At the r2SCAN+rVV10 level, monoclinic AuTeI [P2$_1$/c] shows a mean electron effective mass of 0.53 m_e.
At the r2SCAN level, tetragonal LiAlO$_2$ [I$\bar{4}$2d] shows a mean electron effective mass of 0.48 m_e.
According to r2SCAN, orthorhombic Al$_2$SiCN$_2$ [Imm2] has a mean electron effective mass of 0.34 m_e.
At the r2SCAN level, spinel CdAl$_2$Se$_4$ shows a mean electron effective mass of 0.13 m_e.
At the r2SCAN+rVV10 level, tetragonal CsMnP [P4/nmm] shows a mean electron effective mass of 0.66 m_e.
At the r2SCAN+rVV10 level, cubic AgI [Fm$\bar{3}$m] shows a mean electron effective mass of 0.28 m_e. When AgI (phase not stated) is measured, the electron mass is 0.53 m_e (weighted average over directions).
According to r2SCAN, orthorhombic ScTeI [Pmmn] has a mean electron effective mass of 0.85 m_e.
According to r2SCAN, cubic NaSrYWO$_6$ [F$\bar{4}$3m] has a mean electron effective mass of 0.71 m_e.
According to r2SCAN, monoclinic KFeS$_2$ [C2/c] has a mean electron effective mass of 5.11 m_e.
At the r2SCAN level, InGaTe2 [R3m] shows a mean electron effective mass of 0.24 m_e.
At the r2SCAN level, tetragonal Ac$_2$ThO$_4$Te [P4/mmm] shows a mean electron effective mass of 0.60 m_e.
According to r2SCAN, TlPb4CuTe5 [I-4] has a mean electron effective mass of 0.24 m_e.
According to r2SCAN+rVV10, MgZrN2 [P-6m2] has a mean electron effective mass of 0.54 m_e.
According to r2SCAN, tetragonal KHfTiN$_3$ [I4mm] has a mean electron effective mass of 0.38 m_e.
According to r2SCAN, ScMgAgBr6 [#149] has a mean electron effective mass of 4.56 m_e.
According to r2SCAN, trigonal Rb$_2$Al$_2$Sb$_2$O$_7$ [P$\bar{3}$m1] has a mean electron effective mass of 0.75 m_e.
According to r2SCAN, tetragonal Tl$_5$S$_2$I [I4/mcm] has a mean electron effective mass of 0.24 m_e.
According to r2SCAN+D4, monoclinic HfSeS$_2$ [Pm] has a mean electron effective mass of 0.28 m_e.
At the r2SCAN+rVV10 level, Cd5Zr2Se4Cl10 [P2] shows a mean electron effective mass of 0.28 m_e.
At the r2SCAN+rVV10 level, monoclinic PbSnS$_2$ [P2$_1$] shows a mean electron effective mass of 0.31 m_e.
At the r2SCAN level, Cs2YInH6 [Fm-3m] shows a mean electron effective mass of 0.72 m_e.
According to r2SCAN, tetragonal Ba$_2$HgWO$_6$ [I4/m] has a mean electron effective mass of 0.39 m_e.
At the r2SCAN+rVV10 level, 4H-SnSe2 [P63mc] shows a mean electron effective mass of 0.31 m_e. In the lab, SnSe2 (trigonal, P-3m1) shows an electron mass of 2.9 m_e (density-of-states).
According to r2SCAN+rVV10, beta-TeI has a mean electron effective mass of 0.36 m_e.
At the r2SCAN+D4 level, monoclinic NbSeBr [C2/m] shows a mean electron effective mass of 1.24 m_e.
According to r2SCAN, trigonal SrCd$_2$P$_2$ [P$\bar{3}$m1] has a mean electron effective mass of 0.18 m_e.
According to r2SCAN, monoclinic BaPtV$_2$O$_8$ [C2/m] has a mean electron effective mass of 1.82 m_e.
At the PBE level, tetragonal Tl$_5$Se$_2$I [I4/mcm] shows a mean electron effective mass of 0.27 m_e.
According to r2SCAN, orthorhombic GaOI [Pca2$_1$] has a mean electron effective mass of 0.31 m_e.
At the r2SCAN level, CaZnAsI [P-3m1] shows a mean electron effective mass of 0.16 m_e.
According to r2SCAN, trigonal ordered MoTe$_{0.5}$Se$_{1.5}$ [P3m1] has a mean electron effective mass of 0.66 m_e.
According to r2SCAN+rVV10, orthorhombic RbSb [P2$_1$2$_1$2$_1$] has a mean electron effective mass of 0.47 m_e.